First-principles data

When α-SnO (space group P4/nmm) (+2% biaxial strain in the (001) plane) is calculated with DFT (LDA) (remark: without LO-TO splitting), the top zone-centre optical mode is 438 1/cm.
We ran PET-OMAD-S (machine-learned potential) on ordered Mg0.5Zn0.5WO4 (space group P2, No. 3) (remark: without LO-TO splitting) and found that its top zone-centre optical mode is 887 1/cm.
We ran DFT-PBE on ordered Ba0.5Sr0.5ZrTe3 (space group P-6m2, No. 187) (remark: without LO-TO splitting) and found that its top zone-centre optical mode is 230 1/cm.
When Al2NP (space group R3m) is calculated with PET-OMAD-S (machine-learned potential) (remark: without LO-TO splitting), the top zone-centre optical mode is 647 1/cm.